First-principles data

Task: estimate the RPBE//rev-vdW-DF2 result for the reaction Ti(C2H5)CpCl2* + H* → TiCpCl2* + C2H6* on Al-terminated Al3Ti(110) (remark: a bond is so stretched that an adsorbate may be little more than its pieces; the barrier may be far too high, as the path may not begin at the reactant's lowest pose; the path may not begin at the reactant's pose).
Answer: activation energy relative to the separately adsorbed reactants 0.59 eV

Q: What does PBEsol ΔSCF on HSE06 geometries give for an In atom (bonded to 6 O at 2.07 to 2.29 Å; 2.6 Å into the amorphous InGaZnO4 from the interface) in a stack of a-SiO$_{2}$ on a-InGaZnO$_{4}$ (model 2) (remark: atoms' shifts narrowly missed their lab check; one small model of the interface)?
A: The In 3d binding energy shift relative to the average inside the amorphous InGaZnO$_{4}$ is 0.03 eV, the initial-state ΔBE(In 3d) vs. mean line in the a-InGaZnO$_{4}$ interior is -0.04 eV and the final-state contribution to the In 3d core-level shift relative to the mean line inside the amorphous InGaZnO$_{4}$ is 0.07 eV.